Computed values

[harmonic transition-state theory on r²SCAN+rVV10//rev-vdW-DF2] the reaction CCHCHC(O)CCHCHC* → CCHCHCCO* + CHCHC* on Pt(111) (remark: the same calculation in rev-vdW-DF2 missed its lab check on barriers): log₁₀ of the forward rate constant kf (s⁻¹) at 200 °C = -0.2, log₁₀ of the forward rate constant kf (s⁻¹) at 300 °C = 2.3, log₁₀ of the forward rate constant kf (s⁻¹) at 400 °C = 4.1, base-10 logarithm of the per-site reverse rate constant in s⁻¹ at 300 °C and unit coverages = -1.5
[harmonic transition-state theory on rev-vdW-DF2] reaction AlClI₃* → AlI₃* + Cl* on Al-terminated D023-ZrAl₃(110) (remark: this method missed its lab check on barriers; an earlier saddle may be higher): log₁₀ of the forward rate constant kf (s⁻¹) at 200 °C = 5.8, log₁₀ of the forward rate constant kf (s⁻¹) at 300 °C = 7.0, log₁₀ of the forward rate constant kf (s⁻¹) at 400 °C = 7.8, base-10 logarithm of the per-site reverse rate constant in s⁻¹ at 300 °C and unit coverages = -2.7
[harmonic transition-state theory on rev-vdW-DF2] reaction SiH3N(CH3)2* → N(CH3)2* + SiH3* on Si-terminated C54-TiSi2(111) precovered with 3.7 N(CH3)2 per nm², in-plane cell area 1.36 nm² (remark: this method missed its lab check on clean surfaces' barriers; an adsorbed state may be short-lived; it may split as it lands; the layer rearranges into a higher form than its reference, and a lower one may exist; the barrier may be far too high, as the top wasn't joined to the reactant; no saddle, as the path falls straight to the products; may be too fast, as any rise to the separated fragments isn't counted): log₁₀ of the forward rate constant kf (s⁻¹) at 200 °C = -1.8, log₁₀ of the forward rate constant kf (s⁻¹) at 300 °C = 0.2, log₁₀ of the forward rate constant kf (s⁻¹) at 400 °C = 1.6
[harmonic transition-state theory on RPBE//rev-vdW-DF2] surface reaction CNH_ads → NH_ads + C_ads at the Al/Ru-terminated (110) surface of RuAl: log₁₀ of the forward rate constant kf (s⁻¹) at 200 °C = -0.5, log₁₀ of the forward rate constant kf (s⁻¹) at 300 °C = 1.7, log₁₀ of the forward rate constant kf (s⁻¹) at 400 °C = 3.2, base-10 logarithm of the per-site reverse rate constant in s⁻¹ at 300 °C and unit coverages = -0.7
[harmonic transition-state theory on rev-vdW-DF2] reaction MoCp2Cl2* → Mo(cyclo[CCHCHCHCH])CpCl2* + H* on Mo(110) precovered with 11.4 Si per nm², in-plane cell area 1.75 nm² (remark: this method missed its lab check on clean surfaces' barriers; the surface itself rearranges; may be too fast, as any rise to the separated fragments isn't counted): log₁₀ of the forward rate constant kf (s⁻¹) at 200 °C = 3.5, log₁₀ of the forward rate constant kf (s⁻¹) at 300 °C = 5.1, log₁₀ of the forward rate constant kf (s⁻¹) at 400 °C = 6.2, log10 of the reactive sticking coefficient at 300 °C = -3.1
[harmonic transition-state theory on RPBE//rev-vdW-DF2] reaction HfH(cyclo[CCHCHCHCH])(NH)Cl* → HfH(cyclo[CCHCHCHCH])Cl* + NH* on Hf/N-terminated HfN(100): log₁₀ of the forward rate constant kf (s⁻¹) at 200 °C = -1.8, log₁₀ of the forward rate constant kf (s⁻¹) at 300 °C = 0.9, log₁₀ of the forward rate constant kf (s⁻¹) at 400 °C = 2.7, base-10 logarithm of the per-site reverse rate constant in s⁻¹ at 300 °C and unit coverages = 8.0
[harmonic transition-state theory on RPBE//rev-vdW-DF2] reaction Ru(CH3)Cp(CO)2* → Ru(CH3)(CO)2* + (Cp)* on Ru(0001) precovered with 1.9 (Cp) per nm², in-plane cell area 1.59 nm² (remark: only an estimate, as no saddle converged; may be too fast, as any rise to the separated fragments isn't counted; the reactant is unbound in this method, so this means little): log₁₀ of the forward rate constant kf (s⁻¹) at 200 °C = 2.5, log₁₀ of the forward rate constant kf (s⁻¹) at 300 °C = 4.3, log₁₀ of the forward rate constant kf (s⁻¹) at 400 °C = 5.6
[harmonic transition-state theory on optB88-vdW//rev-vdW-DF2] reaction AlH2(acac)* → AlH(acac)* + H* on Al-terminated NiAl(100), acac: acetylacetonate (remark: the same calculation in rev-vdW-DF2 missed its lab check on barriers; a bond is so stretched that an adsorbate may be little more than its pieces): log₁₀ of the forward rate constant kf (s⁻¹) at 200 °C = 10.1, log₁₀ of the forward rate constant kf (s⁻¹) at 300 °C = 10.7, log₁₀ of the forward rate constant kf (s⁻¹) at 400 °C = 11.1
[harmonic transition-state theory on optB88-vdW//rev-vdW-DF2] the reaction CHCHCCHCC* → CCHCC* + C2H2* on Ir(100) (remark: the same calculation in rev-vdW-DF2 missed its lab check on barriers): log₁₀ of the forward rate constant kf (s⁻¹) at 200 °C = -0.2, log₁₀ of the forward rate constant kf (s⁻¹) at 300 °C = 2.1, log₁₀ of the forward rate constant kf (s⁻¹) at 400 °C = 3.8, base-10 logarithm of the per-site reverse rate constant in s⁻¹ at 300 °C and unit coverages = 2.0
[harmonic transition-state theory on rev-vdW-DF2] the reaction Rh(EtCp)* → Rh* + (EtCp)* on Rh(100) (remark: this method missed its lab check on barriers; DFT didn't follow the whole path): log₁₀ of the forward rate constant kf (s⁻¹) at 200 °C = 2.5, log₁₀ of the forward rate constant kf (s⁻¹) at 300 °C = 4.1, log₁₀ of the forward rate constant kf (s⁻¹) at 400 °C = 5.3, base-10 logarithm of the per-site reverse rate constant in s⁻¹ at 300 °C and unit coverages = 1.3
[harmonic transition-state theory on optB88-vdW//rev-vdW-DF2] the reaction SiCl* → Cl* + Si* on Co/Si-terminated CoSi2(110) (remark: the same calculation in rev-vdW-DF2 missed its lab check on barriers): log₁₀ of the forward rate constant kf (s⁻¹) at 200 °C = 3.8, log₁₀ of the forward rate constant kf (s⁻¹) at 300 °C = 5.4, log₁₀ of the forward rate constant kf (s⁻¹) at 400 °C = 6.5, base-10 logarithm of the per-site reverse rate constant in s⁻¹ at 300 °C and unit coverages = 8.4
[harmonic transition-state theory on optB88-vdW//rev-vdW-DF2] Cl loss from AlCl₃* to give AlCl₂* and Cl* on the Al-terminated (110) facet of Al₃Ti already carrying 15.0 F adatoms per nm², in-plane cell area 1.4 nm² (remark: the same calculation in rev-vdW-DF2 missed its lab check on clean surfaces' barriers; the surface itself rearranges; the layer rearranges into a lower form than its reference; an adsorbed state may be short-lived; the saddle has no imaginary mode on a rigid slab; counts from the reactant's rearranged layer; may include a further rebuilding of the surface; may be too fast, as any rise to the separated fragments isn't counted): log₁₀ of the forward rate constant kf (s⁻¹) at 200 °C = 6.5, log₁₀ of the forward rate constant kf (s⁻¹) at 300 °C = 7.5, log₁₀ of the forward rate constant kf (s⁻¹) at 400 °C = 8.2
[harmonic transition-state theory on rev-vdW-DF2] the reaction SiBr3Cl* → SiBr2Cl* + Br* on Si-terminated HfSi(210) (axes b < c < a) (remark: this method missed its lab check on barriers): log₁₀ of the forward rate constant kf (s⁻¹) at 200 °C = 11.7, log₁₀ of the forward rate constant kf (s⁻¹) at 300 °C = 11.9, log₁₀ of the forward rate constant kf (s⁻¹) at 400 °C = 12.0, base-10 logarithm of the per-site reverse rate constant in s⁻¹ at 300 °C and unit coverages = -9.8, log10 of the reactive sticking coefficient at 300 °C = 0.0
[harmonic transition-state theory on RPBE//rev-vdW-DF2] SiH₃Cl* → SiH₂Cl* + H* step on Si-terminated t-MoSi₂(112) at a CO precoverage of 9.7 nm⁻², in-plane cell area 1.24 nm² (remark: the surface itself rearranges; the layer rearranges into a lower form than its reference; an adsorbed state may be short-lived; the layer has a lower arrangement that the search missed; counts from the reactant's rearranged layer; the top may be too high, as its layer is in a higher form than the reactant's; may include a further rebuilding of the surface; the reactant is unbound in this method, so this means little): log₁₀ of the forward rate constant kf (s⁻¹) at 200 °C = -8.5, log₁₀ of the forward rate constant kf (s⁻¹) at 300 °C = -4.9, log₁₀ of the forward rate constant kf (s⁻¹) at 400 °C = -2.4
[harmonic transition-state theory on rev-vdW-DF2] the reaction Cu(hfac)(cod)* → Cu(hfac)* + cod* on Al/Cu-terminated θ-CuAl2(101), cod: 1,5-cyclooctadiene, hfac: hexafluoroacetylacetonate (remark: this method missed its lab check on barriers; it probably has a faster way to split): log₁₀ of the forward rate constant kf (s⁻¹) at 200 °C = 9.0, log₁₀ of the forward rate constant kf (s⁻¹) at 300 °C = 9.8, log₁₀ of the forward rate constant kf (s⁻¹) at 400 °C = 10.4, base-10 logarithm of the per-site reverse rate constant in s⁻¹ at 300 °C and unit coverages = 5.4, log10 of the reactive sticking coefficient at 300 °C = 0.0
[harmonic transition-state theory on optB88-vdW//rev-vdW-DF2] WOCl₄* → WCl₄* + O* on Si-terminated tetragonal WSi₂(112) with 14.5 preadsorbed Si atoms/nm², in-plane cell area 1.24 nm² (remark: the same calculation in rev-vdW-DF2 missed its lab check on clean surfaces' barriers; the surface itself rearranges; the layer rearranges into a lower form than its reference; the barrier may be too high, as the path starts above the reactants' lowest state; the saddle has no imaginary mode on a rigid slab; the search may have missed a lower arrangement of the layer; further bonds break past the saddle): log₁₀ of the forward rate constant kf (s⁻¹) at 200 °C = 6.8, log₁₀ of the forward rate constant kf (s⁻¹) at 300 °C = 7.9, log₁₀ of the forward rate constant kf (s⁻¹) at 400 °C = 8.7
[harmonic transition-state theory on optB88-vdW//rev-vdW-DF2] reaction Co(acac)2* → Co(CH3C(O)CHC(CH2)O)(acac)* + H* on Co/Si-terminated CoSi(100) precovered with 5.1 CH3 per nm², 1.56 nm² cell, acac: acetylacetonate (remark: the same calculation in rev-vdW-DF2 missed its lab check on clean surfaces' barriers; may be too fast, as any rise to the separated fragments isn't counted): log₁₀ of the forward rate constant kf (s⁻¹) at 200 °C = 2.2, log₁₀ of the forward rate constant kf (s⁻¹) at 300 °C = 3.6, log₁₀ of the forward rate constant kf (s⁻¹) at 400 °C = 4.6
[harmonic transition-state theory on rev-vdW-DF2] H loss from SiH₃CH₃* to give SiH₂CH₃* and H* on the Si-terminated (101̄2) facet of TaSi₂ already carrying 9.2 Cl adatoms per nm², in-plane cell area 1.53 nm² (remark: this method missed its lab check on clean surfaces' barriers; the surface itself rearranges; the layer has a lower arrangement that the search missed; the layer rearranges into a higher form than its reference, and a lower one may exist; may include a further rebuilding of the surface; the layer is metastable): log₁₀ of the forward rate constant kf (s⁻¹) at 200 °C = -0.5, log₁₀ of the forward rate constant kf (s⁻¹) at 300 °C = 1.3, log₁₀ of the forward rate constant kf (s⁻¹) at 400 °C = 2.6
[harmonic transition-state theory on r²SCAN+rVV10//rev-vdW-DF2] adsorbed Si₃H₈ splitting into adsorbed SiH₃SiH₂ and adsorbed SiH₃ on the Si-terminated (111) facet of NiSi₂, precovered with 1.7 PF₃ nm⁻², in-plane cell area 1.15 nm² (remark: the same calculation in rev-vdW-DF2 missed its lab check on clean surfaces' barriers; only an estimate, as no saddle converged): log₁₀ of the forward rate constant kf (s⁻¹) at 200 °C = 3.4, log₁₀ of the forward rate constant kf (s⁻¹) at 300 °C = 4.9, log₁₀ of the forward rate constant kf (s⁻¹) at 400 °C = 5.9
[harmonic transition-state theory on rev-vdW-DF2] the reaction CNH2* → NH2* + C* on Al-terminated Ni2Al3(10-11) (remark: this method missed its lab check on barriers): log₁₀ of the forward rate constant kf (s⁻¹) at 200 °C = 7.4, log₁₀ of the forward rate constant kf (s⁻¹) at 300 °C = 8.4, log₁₀ of the forward rate constant kf (s⁻¹) at 400 °C = 9.2, base-10 logarithm of the per-site reverse rate constant in s⁻¹ at 300 °C and unit coverages = -5.4
[harmonic transition-state theory on r²SCAN+rVV10//rev-vdW-DF2] the reaction Ni(EtCp)2* → Ni(EtCp)* + (EtCp)* on Ni/Si-terminated NiSi(111) precovered with 1.3 (EtCp) per nm², 1.54 nm² cell (remark: the same calculation in rev-vdW-DF2 missed its lab check on clean surfaces' barriers; DFT didn't follow the whole path): log₁₀ of the forward rate constant kf (s⁻¹) at 200 °C = 1.5, log₁₀ of the forward rate constant kf (s⁻¹) at 300 °C = 3.5, log₁₀ of the forward rate constant kf (s⁻¹) at 400 °C = 4.9, base-10 logarithm of the per-site reverse rate constant in s⁻¹ at 300 °C and unit coverages = -19.4
[harmonic transition-state theory on r²SCAN+rVV10//rev-vdW-DF2] Co(CO)₃(NO)* → Co(CO)₃* + NO* step on a mixed Al/Co-terminated CoAl(110) slab carrying 4.4 co-adsorbed CH₃ per nm², in-plane cell area 0.91 nm² (remark: the same calculation in rev-vdW-DF2 missed its lab check on clean surfaces' barriers; the layer rearranges into a higher form than its reference, and a lower one may exist; the barrier may be too high, as the path starts above the reactants' lowest state; the saddle has no imaginary mode on a rigid slab; the energy of spin polarization is rev-vdW-DF2's; the slab's lower magnetic state isn't used; may be too fast, as any rise to the separated fragments isn't counted): log₁₀ of the forward rate constant kf (s⁻¹) at 200 °C = 4.2, log₁₀ of the forward rate constant kf (s⁻¹) at 300 °C = 5.8, log₁₀ of the forward rate constant kf (s⁻¹) at 400 °C = 6.8
[harmonic transition-state theory on RPBE//rev-vdW-DF2] the reaction Ti(CH3)Cl3* + H* → TiCl3* + CH4* on Si/Ti-terminated Ti5Si3(0001) (remark: the program warned about an electronic state; a much lower path may exist): log10 of the forward reaction rate per site in s⁻¹ at unit coverages and 200 °C = -8.7, log10 of the forward reaction rate per site in s⁻¹ at unit coverages and 300 °C = -4.9, log10 of the forward reaction rate per site in s⁻¹ at unit coverages and 400 °C = -2.2, base-10 logarithm of the per-site reverse rate constant in s⁻¹ at 300 °C and unit coverages = -8.5
[harmonic transition-state theory on rev-vdW-DF2] elementary step Mo(NH₃)P(PF₃)₂* → MoP(PF₃)₂* + NH₃* on the Mo/N termination of β-Mo₂N(001) (remark: this method missed its lab check on barriers): log₁₀ of the forward rate constant kf (s⁻¹) at 200 °C = 2.1, log₁₀ of the forward rate constant kf (s⁻¹) at 300 °C = 4.0, log₁₀ of the forward rate constant kf (s⁻¹) at 400 °C = 5.4